r²SCAN+D4 gives a substitutional Zn impurity at the Au site (Zn_{Au}) in cubic RbAu (rubidium auride) (space group Pm-3m) (1 of 16 replaced) (remark: doubtful) a total spin moment per cell of 0.250 Bohr magnetons and a maximum spin magnetic moment on a single atom of 0.040 Bohr magnetons.